DFT results

## MoPd6Zn (P4/mmm), neutral Zn-on-Pd antisite (next to 4 Mo and 8 Pd), 32-atom cell
SG4 results
density of states within about 0.4 eV of the Fermi level: 0.622 states/eV per atom

## Sr2Sn2Bi (Cmmm), (110) surface, 13.1 Å film
r2SCAN+SOC results
density of states within about 0.2 eV of the Fermi level: 0.418 states/eV per atom

## Sc2In2S (No. 166), (11-20) slab, slab thickness = 5.2 Å
DFT (r2SCAN) results
mean distance to the nearest neighbour: 2.643 Å
distance between the film's outermost nuclei: 3.974 Å
shortest distance between two atoms: 2.496 Å

## CaIrFeGe2 (I-4m2), Zn substituting for Fe, 1 in 5
PBEsol+DMFT results
largest lasting moment of a d shell in the paramagnet: 1.259 μB
largest instantaneous moment of a d shell: 2.075 μB

## Ca2LaAl9 (R-3m), Ba substituting for La, 1 in 4
DFT (PBEsol) results
substitution energy: 0.85 eV

## BaZnCO3F2 (No. 176), boron-on-carbon substitution (B_C), dopant: B, 25%
HISS results
calculated widest gap near the Fermi level: 5.956 eV
calculated gap between filled and empty levels: 1.464 eV
net spin moment of the cell: 1 μB
largest spin moment on one atom: 0.239 μB

## Mg2HfSnO6 (No. 146), neutral magnesium monovacancy (V_Mg) (site 2 of 2), pure-element reservoirs, 40-atom supercell
DFT (PBEsol) results
defect formation energy: 8.72 eV

## Ge3Si5 (No. 115), neutral hydrogen in an interstitial position (H_i), supercell size: 32 atoms
DD-RSH-CAM results
remark: doubtful
net spin moment of the cell: 0.250 μB
largest spin moment on one atom: 0.054 μB

## VPd11 (No. 65), (010) slab, slab thickness = 11.6 Å
DFT (PBEsol) results
surface energy: 1.87 J/m²

## Mo2AsS2 (P21/m), (010) surface, 9.5 Å film
DFT (PBEsol) results
calculated band gap: 0.00 eV

## AuAg4In (No. 12)
DFT (PBEsol) results
calculated band gap: 0.00 eV

## Ta3NbS10 (P1)
DFT (r2SCAN) results
volume: 22.1 Å³ per atom

## In7Te10 (No. 155)
r2SCAN+rVV10+SOC results
remark: doubtful: it includes the strain energy of another functional's geometry
energy of formation: -0.41 eV per atom

## TiRh3 (No. 221), rhenium-on-titanium substitution (Re_Ti), dopant: Re, 25%
rVV10 results
density of states within about 0.4 eV of the Fermi level: 0.698 states/eV per atom

## YCoSn (No. 62), (100) slab, slab thickness = 7.2 Å
EV93 results
work function: 3.86 eV

## Au3InSbBi (No. 11), neutral antimony monovacancy (V_Sb), supercell size: 24 atoms
HSE03 results
density of states within about 0.4 eV of the Fermi level: 0.379 states/eV per atom